{"formula": "Co1 Fe1 Pd1", "sg": "P3m1, #156", "xc": "PBEsol", "density of states within about 0.4 eV of the Fermi level [states/eV per atom]": 1.182, "spin polarisation near the Fermi level [%]": -57.93, "largest spin moment on one atom [μB]": 2.689}
{"formula": "millerite (NiS)", "sg": "R3m, #160", "xc": "WC", "density of states within about 0.4 eV of the Fermi level [states/eV per atom]": 0.537}
{"formula": "Co6 Ni1 Pd1", "sg": "Pmm2, #25", "case": "(1,1) superlattice", "xc": "PBEsol", "density of states within about 0.4 eV of the Fermi level [states/eV per atom]": 0.980, "spin polarisation near the Fermi level [%]": -64.06, "largest spin moment on one atom [μB]": 1.676}
{"formula": "Ir1 Pt1", "sg": "P-3m1, #164", "case": "(4,4) superlattice", "xc": "SCAN", "density of states within about 0.4 eV of the Fermi level [states/eV per atom]": 1.293}
{"formula": "A15 V3Ni", "xc": "rSCAN", "remark": "doubtful", "density of states within about 0.4 eV of the Fermi level [states/eV per atom]": 1.169}
{"formula": "MoReS2Te2", "sg": "Cm", "xc": "PBE+D3(BJ)", "density of states within about 0.4 eV of the Fermi level [states/eV per atom]": 0.407}
{"formula": "Pt1 Si2 Zr1", "sg": "Pmn2_1, #31", "xc": "PBEsol", "density of states within about 0.4 eV of the Fermi level [states/eV per atom]": 0.337}
{"formula": "MnFeCoNi2", "sg": "Pm", "case": "1 + 1 superlattice", "xc": "LDA", "density of states within about 0.4 eV of the Fermi level [states/eV per atom]": 1.433, "spin polarisation near the Fermi level [%]": -16.12, "largest spin moment on one atom [μB]": 2.755}
{"formula": "Ge2 Pb1 Si1", "sg": "P3m1, #156", "xc": "PBEsol", "density of states within about 0.4 eV of the Fermi level [states/eV per atom]": 0.164}
{"formula": "CsKNa2Au4", "sg": "Pmmm", "case": "1 + 1 superlattice", "xc": "LDA", "density of states within about 0.4 eV of the Fermi level [states/eV per atom]": 0.169}
{"formula": "ordered TiSi0.5Ge0.5", "sg": "Pmmm, #47", "xc": "PBE", "density of states within about 0.4 eV of the Fermi level [states/eV per atom]": 0.662}
{"formula": "Ti2TaNbRu4", "sg": "P4/mmm", "xc": "r2SCAN", "remark": "doubtful", "density of states within about 0.4 eV of the Fermi level [states/eV per atom]": 0.750}
{"formula": "PdTeSe", "sg": "P3m1", "xc": "LDA", "density of states within about 0.4 eV of the Fermi level [states/eV per atom]": 0.427}
{"formula": "TaNbS2Se2", "sg": "P3m1", "case": "4 + 4 superlattice", "xc": "optB88-vdW", "remark": "doubtful", "density of states within about 0.4 eV of the Fermi level [states/eV per atom]": 0.661}
{"formula": "Nb1 Sc1", "sg": "P-6m2, #187", "case": "(1,1) superlattice", "xc": "r2SCAN", "density of states within about 0.4 eV of the Fermi level [states/eV per atom]": 1.082}
{"formula": "Al4 Co2 Ir1 Ni1", "sg": "P4/mmm, #123", "case": "(2,2) superlattice", "xc": "PBE", "density of states within about 0.4 eV of the Fermi level [states/eV per atom]": 0.479}
{"formula": "Cu1 Hg1 Li2 Sb2", "sg": "P3m1, #156", "case": "(3,3) superlattice", "xc": "PBE+D3(BJ)", "density of states within about 0.4 eV of the Fermi level [states/eV per atom]": 0.298}
{"formula": "Mo1 Nb1 S1 Se1 Te2", "sg": "P3m1, #156", "case": "(2,2) superlattice", "xc": "LDA", "density of states within about 0.4 eV of the Fermi level [states/eV per atom]": 0.458, "largest spin moment on one atom [μB]": 0.000}
{"formula": "α-Ti", "sg": "P6_3/mmc, #194", "xc": "SCAN", "density of states within about 0.4 eV of the Fermi level [states/eV per atom]": 1.041}
{"formula": "C1 N1 Ti1 V1", "sg": "P4/mmm, #123", "xc": "SCAN", "density of states within about 0.4 eV of the Fermi level [states/eV per atom]": 0.510}
{"formula": "B1 Cd1", "sg": "P6_3/mmc, #194", "xc": "PBE", "remark": "doubtful", "density of states within about 0.4 eV of the Fermi level [states/eV per atom]": 0.278}
{"formula": "N4 Nb1 Ta1 Zr2", "sg": "Cm, #8", "case": "(1,1) superlattice", "xc": "r2SCAN", "density of states within about 0.4 eV of the Fermi level [states/eV per atom]": 0.336}
{"formula": "Mo2 N4 Ti1 V1", "sg": "P-6m2, #187", "case": "(1,1) superlattice", "xc": "PW91", "density of states within about 0.4 eV of the Fermi level [states/eV per atom]": 0.331}
{"formula": "Nb1 W2", "sg": "Fmmm, #69", "xc": "PBE", "density of states within about 0.4 eV of the Fermi level [states/eV per atom]": 0.475}